formula	space group	system	theory	remark	γ_surf [J m-2]
monoclinic strontium metatantalate (010)	No. 12	t_film = 3.9 Å	r²SCAN+rVV10	-	0.99
monoclinic BaVAs2O8 (100)	No. 12	t_film = 4.1 Å	hybrid DFT (HSE06)	doubtful: it includes the strain energy of another functional's geometry	1.45
NiAsS	Pca21	(010) surface, 16.8 Å film	hybrid DFT (HSE06)	doubtful: it includes the strain energy of another functional's geometry	0.63
marcasite-type NiSe2	Pnnm	(001) surface, 7.3 Å film	DFT-LDA	doubtful: it includes the strain energy of another functional's geometry	0.72
trigonal MgPb2S2Se (10-10)	No. 164	t_film = 14.0 Å	DFT (PBEsol)	-	0.49
tetragonal NbMoCr2C2 (110)	No. 99	t_film = 8.6 Å	DFT (PBEsol)	-	2.07
tetragonal FeCu8 (100)	No. 139	t_film = 7.6 Å	HSE12	not the ground state; doubtful: it includes the strain energy of another functional's geometry	1.49
trigonal Ti3Co2Cu (10-10)	No. 164	t_film = 14.5 Å	SevenNet-l3i5 (machine-learned potential)	-	1.66
orthorhombic VPd6Cu5 (010)	No. 65	t_film = 17.5 Å	PET-OMat-S (machine-learned potential)	-	1.48
tetragonal yttrium fluoroselenide (100)	No. 129	t_film = 11.5 Å	HSEsol	doubtful: it includes the strain energy of another functional's geometry	0.84
NaO	P63/mmc	(11-20) surface, 9.2 Å film	DFT (PBEsol)	-	0.74
tetragonal La4YSn3 (101)	No. 140	t_film = 13.9 Å	hybrid DFT (HSE06)	doubtful: it includes the strain energy of another functional's geometry	0.90
tetragonal Mg3VRh4 (110)	No. 123	t_film = 4.3 Å	hybrid DFT (HSE06)	doubtful: it includes the strain energy of another functional's geometry	1.72
monoclinic Au4Cu2Zn3 (001)	No. 12	t_film = 11.8 Å	BEEF-vdW	doubtful: it includes the strain energy of another functional's geometry	0.73
cubic ZrIr2Zn (110)	No. 225	t_film = 8.9 Å	DFT (r2SCAN)	-	2.07
tetragonal Cs2VF4 (001)	No. 139	t_film = 21.9 Å	hybrid DFT (HSE06)	not the ground state	0.07
tetragonal BaPtGa (100)	No. 129	t_film = 11.6 Å	rev-vdW-DF2	doubtful: it includes the strain energy of another functional's geometry	0.74
Rb2PdI6	Fm-3m	(111) surface, 19.1 Å film	SCAN+rVV10	doubtful: it includes the strain energy of another functional's geometry	0.14
hexagonal SrAgIn (10-10)	No. 189	t_film = 20.2 Å	vdW-DF-cx	doubtful: it includes the strain energy of another functional's geometry	0.96
tetragonal Co8Si (110)	No. 139	t_film = 20.8 Å	r²SCAN+rVV10	doubtful: it includes the strain energy of another functional's geometry	2.83
monoclinic FePt2Ni6 (001)	No. 12	t_film = 7.2 Å	hybrid DFT (HSE06)	doubtful: it includes the strain energy of another functional's geometry	1.89
orthorhombic CaY2Au2CuIn3 (110)	No. 38	t_film = 3.6 Å	hybrid DFT (HSE06)	doubtful: it includes the strain energy of another functional's geometry	1.09
tetragonal Sc5SiSe4 (100)	No. 87	t_film = 12.8 Å	optB88-vdW	doubtful: it includes the strain energy of another functional's geometry	1.07
trigonal La2Ag2SiSn (11-20)	No. 156	t_film = 4.6 Å	hybrid DFT (HSE06)	doubtful: it includes the strain energy of another functional's geometry	1.01